{"compound": "Au4PdLa", "space_group": "#187", "method": "PBEsol with spin–orbit coupling", "plasma frequency along the a axis [eV]": 3.4, "plasma frequency ω_p along c [eV]": 4.9}